Simulation summary

Compound; Symmetry; System; Theory; Result
Ba2AuIn3Al4 intermetallic; P-4m2, no. 115; neutral nitrogen in an interstitial position, calculated in a cell of 30 atoms; r2SCAN+D4; density of states within about 0.4 eV of the Fermi energy 0.328 states/eV per atom
ZrB12 (zirconium dodecaboride); Fm-3m, no. 225; (001) face, film thickness 7.4 Å; PBEsol; E_surf 4.0 J/m^2